DFT results

Y2CTe (R-3m), temperature: 300, mass of: Te, mass: 79.0
functional: Boltzmann equation in the hybrid HSE06, with Te's mass set to 79
remark: without scattering by electrons; metallic, and in good metals electrons carry most of the heat; the lattice part leaves out scattering by electrons, so may be too high
lattice thermal conductivity along the b axis at room temperature from the Boltzmann transport equation in HSE06 with the atomic mass of one element changed: 6.15 W/m-K
HSE06 phonon thermal conductivity in the c direction at room temperature from the Boltzmann transport equation with the mass of one atomic species changed: 7.36 W/m-K

MgNiMn3O8 (R-3m), temperature: 300, mass of: Ni, mass: 200.0
functional: Boltzmann equation in the hybrid HSE06, with Ni's mass set to 200
remark: without scattering by spins
lattice thermal conductivity along the b axis at room temperature from the Boltzmann transport equation in HSE06 with the atomic mass of one element changed: 16.29 W/m-K
HSE06 phonon thermal conductivity in the c direction at room temperature from the Boltzmann transport equation with the mass of one atomic species changed: 8.58 W/m-K

orthorhombic CrVO4 (Cmcm), temperature: 300, grain: 50, mass of: O, mass: 78.0
functional: Boltzmann equation in the hybrid HSE06, with O's mass set to 78
remark: without scattering by spins
lattice thermal conductivity along the b axis at room temperature from the Boltzmann transport equation in HSE06 with the atomic mass of one element changed: 15.10 W/m-K
HSE06 phonon thermal conductivity in the c direction at room temperature from the Boltzmann transport equation with the mass of one atomic species changed: 14.97 W/m-K
average lattice thermal conductivity at room temperature for a grain size of 50 nm (BTE, HSE06, atomic mass of one element changed): 7.00 W/m-K

Cd2Sn2Sb3P (C2), temperature: 300, mass of: P, mass: 121.8
functional: Boltzmann equation in the hybrid HSE06, with P's mass set to 121.8
remark: k-mesh untested
lattice thermal conductivity along the b axis at room temperature from the Boltzmann transport equation in HSE06 with the atomic mass of one element changed: 5.21 W/m-K
HSE06 phonon thermal conductivity in the c direction at room temperature from the Boltzmann transport equation with the mass of one atomic species changed: 4.92 W/m-K

Au3SnP7 (P21/m), temperature: 300, mass of: P, mass: 137.0
functional: Boltzmann equation in the hybrid HSE06, with P's mass set to 137
remark: k-mesh untested
lattice thermal conductivity along the b axis at room temperature from the Boltzmann transport equation in HSE06 with the atomic mass of one element changed: 1.51 W/m-K
HSE06 phonon thermal conductivity in the c direction at room temperature from the Boltzmann transport equation with the mass of one atomic species changed: 1.71 W/m-K